Computed values

| Formula | Symmetry | Case | Method | Remark | Substitution energy [eV] |
|---|---|---|---|---|---|
| TlSe-type In0.5Ga0.5Te | - | manganese replacing indium (Mn_In), 1 in every 8 substituted | MACE-MPA-0 (machine-learned potential) | doubtful: the cell's symmetry or starting geometry may have kept it from a lower structure | 1.50 |
| Sr2Ir3PtGa4 | #115 | silicon replacing gallium (Si_Ga) (site 1 of 3), 1 in every 16 substituted | BEEF-vdW | doubtful: it includes the strain energy of another functional's geometry | -0.39 |
| SrMg2H6 | #123 | antimony replacing magnesium (Sb_Mg), 1 in every 8 substituted | PBEsol+D3 | doubtful: it includes the strain energy of another functional's geometry | 3.19 |
| CrVO4-type aluminium orthophosphate | - | arsenic replacing phosphorus (As_P), 1 in every 8 substituted | optB88-vdW | doubtful: it includes the strain energy of another functional's geometry | 4.53 |
| η2-AlCu | #12 | palladium replacing copper (Pd_Cu) (site 2 of 3), 1 in every 15 substituted | PBEsol | - | -1.28 |
| Si8C7Ge | F-43m | P substituting for C (site 2 of 2), 1 in 28 | r²SCAN+D3(BJ) | doubtful | 0.80 |
| TaRu2In | #123 | zinc replacing indium (Zn_In), 1 in every 8 substituted | r2SCAN | - | -0.28 |
| LaAuSi | #187 | yttrium replacing lanthanum (Y_La), 1 in every 8 substituted | SOGGA | - | 0.02 |
| BiNbO4 | P-1 | Sc substituting for Nb (site 1 of 2), 1 in 4 | PBEsol | - | 1.55 |
| PdIn | #12 | mercury replacing indium (Hg_In) (next to 5 In and 6 Pd), 1 in every 15 substituted | PET-MAD-S 1.6 (machine-learned potential) | - | 0.80 |
| PdBiS | #198 | iodine replacing sulfur (I_S), 1 in every 8 substituted | PBEsol | - | 0.64 |
| Cu3Au-type Pt3Sn | - | cadmium replacing tin (Cd_Sn), 1 in every 8 substituted | r2SCAN | - | 0.28 |
| Mo4NiCuAl10 | Pmmm | Sn substituting for Al (next to 6 Al, 2 Cu and 4 Mo), 1 in 20 | HSE06 | - | 0.76 |
| CsRbTe3 | #9 | antimony replacing tellurium (Sb_Te) (5-fold site), 1 in every 18 substituted | r2SCAN | doubtful: it includes the strain energy of another functional's geometry | 0.43 |
| Ti3Al (trititanium aluminide) | #194 | chromium replacing aluminum (Cr_Al), 1 in every 6 substituted | PET-OMat-S (machine-learned potential) | - | 1.84 |
| NbVO5 | #62 | hafnium replacing niobium (Hf_Nb), 1 in every 4 substituted | r2SCAN | doubtful | 0.18 |
| K2TiO3 (potassium metatitanate) | #63 | hafnium replacing titanium (Hf_Ti), 1 in every 6 substituted | vdW-DF2 | doubtful: it includes the strain energy of another functional's geometry | -0.57 |
| AuNiSb | #216 | platinum replacing gold (Pt_Au), 1 in every 8 substituted | PBEsol | - | -0.20 |
| ZrIrP | #62 | boron replacing phosphorus (B_P), 1 in every 8 substituted | HSE06 | - | 1.51 |
| La6Rh4Pd | #121 | nickel replacing palladium (Ni_Pd), 1 in every 4 substituted | PBEsol | - | 0.81 |
| TaNbCo5Ni | P4/mmm | Cu substituting for Co (next to 8 Co and 4 Nb), 1 in 20 | BEEF-vdW | doubtful: it includes the strain energy of another functional's geometry | 0.07 |
| NbNi14Zn | #123 | ruthenium replacing nickel (Ru_Ni) (site 4 of 5), 1 in every 28 substituted | MS-B86bl | doubtful: it includes the strain energy of another functional's geometry | 0.65 |
| TiNbWAl5 | #123 | rhenium replacing tungsten (Re_W), 1 in every 4 substituted | HSE06 | - | 0.13 |
| chalcopyrite CuBS2 | - | rhenium replacing copper (Re_Cu), 1 in every 8 substituted | PET-OMat-S (machine-learned potential) | - | 4.04 |
| 1T-zirconium(IV) telluride | - | ruthenium replacing zirconium (Ru_Zr), 1 in every 9 substituted | r2SCAN | doubtful: it includes the strain energy of another functional's geometry | 3.45 |
| Nb4IrPd3Si4 | #6 | gallium replacing silicon (Ga_Si) (site 4 of 4), 1 in every 8 substituted | SevenNet-l3i5 (machine-learned potential) | - | 0.89 |
| Sc6BSe5 | #12 | bromine replacing selenium (Br_Se) (site 3 of 3), 1 in every 15 substituted | PET-OMat-S (machine-learned potential) | - | 1.00 |
| Co2AgAl | P-6m2 | Pb substituting for Ag, 1 in 9 | r2SCAN | doubtful: it includes the strain energy of another functional's geometry | 0.49 |
| In3GaSeS3 | Pm | Si substituting for In (next to 1 In and 3 S), 1 in 12 | HSE06 | doubtful: it includes the strain energy of another functional's geometry | 1.94 |
| L21 NbRu2Al | - | silver replacing niobium (Ag_Nb), 1 in every 8 substituted | PET-MAD-S 1.6 (machine-learned potential) | - | 2.77 |
| HfCr2Al5 | #12 | yttrium replacing hafnium (Y_Hf), 1 in every 4 substituted | MS-B86bl | doubtful: it includes the strain energy of another functional's geometry | -2.46 |
| Hf6O | #12 | nitrogen replacing oxygen (N_O), 1 in every 4 substituted | MACE-MPA-0 (machine-learned potential) | - | 1.86 |